DFT results

At the rVV10 level, a sheet of MoSSe (space group P-3m1) (3 layers) (remark: doubtful) shows an electron affinity of 4.02 eV.